According to DFT (r2SCAN), a Si dangling bond (backed by three Si, a centre of the Pb family) with added Cl near the interface of interface model 3 of SiO₂ on Si(001) (0.9 Å into the Si from interface 1) (remark: one site in one model; shallow levels aren't counted; a lower structure may be missing) has a stable charge state throughout the Si band gap of 0.00 e.